Within WC, the (11-20) face of rhombohedral As2 Ga5 N2 P1 [R3m] (7.3 Å film) is found to have an ionization potential of 5.10 eV.

hexagonal Ga2 Hf1 Pt4 Y1 [P-6m2] was studied in r²SCAN, where its unit cell dimension a equals 4.304 angstrom, its unit-cell parameter c equals 8.909 angstrom, its ρ_calc equals 13.79 g/cm^3, its avg. NN distance r_NN equals 2.664 angstrom and its smallest interatomic separation equals 2.568 angstrom.